First-principles data

Hf5Ir3B in P63/mcm, (10-12) surface
functional: DFT (PBEsol)
surface energy: 2.03 J/m2

rhombohedral TiGeF$_{6}$ in R3
functional: DFT (r2SCAN)
net magnetic moment: 0.00 μB/atom